DFT results

When the intermediate in the aqueous oxidation of the Si-As bond of SiF3-AsH2 (a cluster model of arsenic-doped silicon) by peracetic acid (3 further explicit waters, etchant at 1 mol/L, multistep oxidation; at this point: adduct) is calculated with B3LYP-D4/C-PCM, the Si-As distance (bond to the leaving group) is 2.391 Å, the Si-O distance (new bond) is 1.811 Å and the angle between the new bond and the bond to the leaving group is 86 degrees.

We ran B3LYP-D4/C-PCM on the first transition state in the aqueous oxidation of the Si-As bond of SiH2(OH)-AsH2 (a cluster model of arsenic-doped silicon) by H2SO5 (3 further explicit waters, etchant at 1 mol/L, its parts already together, multistep oxidation; at this point: As-O forms and O-O breaks) and found that its Si-As distance (bond to the leaving group) is 2.377 Å and its magnitude of the imaginary frequency is 530 cm-1.